| formula | symmetry | system | functional | result |
|---|---|---|---|---|
| Sc2HfTe4 | Cmmm | (001)-plane biaxial strain: -1% | r2SCAN | largest Te–ligand distance in the first coordination shell 2.940 Å; strain perpendicular to the (001) plane 0.579 % |
| TeS | P1 | (001)-plane biaxial strain: -3% | PBEsol | largest Te–ligand distance in the first coordination shell 2.585 Å; strain perpendicular to the (001) plane 2.037 % |
| BeCd4Se3Te2 | Imm2 | at a pressure of 2 GPa | HSE06 | largest Te–ligand distance in the first coordination shell 2.772 Å; dilatation ΔV/V -3.667 % |
| Ca3Sn2PbTe6 | C2/m | (001)-plane biaxial strain: +1% | HSE06 | largest Te–ligand distance in the first coordination shell 3.262 Å; strain perpendicular to the (001) plane -0.597 % |